[LAK on r2SCAN geometries] Se-doped SnO₂ (P42/mnm, 3.12% of O sites substituted, 1.7×10²¹ cm⁻³), periodic array of neutral dopants, at the undoped r2SCAN lattice, site symmetry m, no spin-orbit coupling (remark: not checked against measurements; another form is close in energy, and other methods may prefer it): VBM energy of the doped crystal relative to the pristine VBM, after alignment at the host cores = -0.146 eV, band-unfolding weight of the VBM state = 78 %, Se character of the VBM = 2.3 %, E_C(doped) − E_C(undoped) with the host cores aligned = 0.179 eV, Bloch spectral weight of the CB edge = 94 %, CBM weight on Se = 2.8 %